Calculated properties

RuPtNi₂Si₄ (Pm), 1:1 superlattice by DFT (LDA) (remark: doubtful: the average over energy may be far from the value at the Fermi level itself, and can even change the other way) => N(E) within ~0.4 eV of EF 0.329 states/eV per atom
ordered Hf₀.₅Ti₀.₅O₂ (Cmmm), 1:1 superlattice by MACE-MPA-0 (machine-learned potential) => volume 11.7 Å^3/atom
MnCoP₄ (P2/m) by DFT-PBEsol => magnetic moment per atom 0.10 μB per atom
ordered Mg₀.₂₅Cd₀.₂₅Zn₀.₅O (P4/mmm), 1:1 superlattice by DFT (LDA) => elastic tensor component C44 72.27 GPa